2H-SiC, initial structure: wurtzite by non-SCC DFTB (tight binding) (remark: doubtful: it includes the strain energy of another functional's geometry) -> energy difference ΔE with respect to the P3m1 phase -722.8 meV per atom
CuAu-ordered InGaSb2 by DFT (PBE) -> energy difference ΔE with respect to the P3m1 phase -15.88 meV per atom
tetragonal Zn2SSe (P-4m2, no. 115) by WC (remark: doubtful: it includes the strain energy of another functional's geometry) -> energy difference ΔE with respect to the P3m1 phase -4.03 meV per atom
rhombohedral CdHgSe2 (R3m, no. 160) by Stillinger-Weber (force field) -> energy difference ΔE with respect to the P3m1 phase -0.01 meV per atom
tetragonal Ge2Si (I4/mmm, no. 139) by PBE+SOC (remark: doubtful: it includes the strain energy of another functional's geometry) -> energy difference ΔE with respect to the P3m1 phase 406.5 meV per atom
rhombohedral Y3ScO6 (R-3, no. 148) by DFT (PBE) -> energy difference ΔE with respect to the P3m1 phase -100.6 meV per atom
hexagonal SiGe (P63/mmc, no. 194) by DFT-LDA (remark: doubtful: it includes the strain energy of another functional's geometry) -> energy difference ΔE with respect to the P3m1 phase 262.9 meV per atom
orthorhombic LaScO3 by DFT (PBEsol) -> energy difference ΔE with respect to the P3m1 phase -202.8 meV per atom
CoZnO2 (R-3m), started as R-3m by DFT-LDA (remark: doubtful: it includes the strain energy of another functional's geometry) -> energy difference ΔE with respect to the P3m1 phase 74.48 meV per atom
tetragonal LiSbS2 (P4/mmm, no. 123) by WC -> energy difference ΔE with respect to the P3m1 phase -92.60 meV per atom
2H-ZnS by revPBE -> energy difference ΔE with respect to the P3m1 phase 1.88 meV per atom
tetragonal ScAlN2 (I41/amd, no. 141) by DFT (PBE) -> energy difference ΔE with respect to the P3m1 phase -18.58 meV per atom
CsCl-type TiCu, starting from the CsCl-type structure by EAM (force field) -> energy difference ΔE with respect to the P3m1 phase -193.9 meV per atom
rhombohedral Mg3ZnO4 (R-3m, no. 166) by PBE+D3(BJ) -> energy difference ΔE with respect to the P3m1 phase -87.57 meV per atom
rhombohedral HgMgSe2 (R3m, no. 160) by PET-OMat-S (machine-learned potential) -> energy difference ΔE with respect to the P3m1 phase 4.70 meV per atom
CuAu-type InGaAs2 by DFT (PBEsol) -> energy difference ΔE with respect to the P3m1 phase -19.38 meV per atom